Calculated properties

At the r2SCAN+rVV10 level, one H2 molecule in densified amorphous SiO2 (at one cell's bottleneck, in a ring of 10 Si and 10 O atoms, centred 1.84 Å from the nearest atom of the undisturbed glass, closest contact H to O 2.16 Å, at the transition state) (remark: the glass is a bond-switching model) shows a highest harmonic eigenfrequency of the guest with the glass immobilised of 4490 cm-1, a guest harm. vib. freq. (2nd highest, glass fixed) of 900 cm-1, a guest harm. vib. freq. (3rd highest, glass fixed) of 610 cm-1, a 4th highest guest harmonic frequency in the frozen-host approximation of 450 cm-1 and a 5th highest guest harmonic frequency in the frozen-host approximation of 200 cm-1.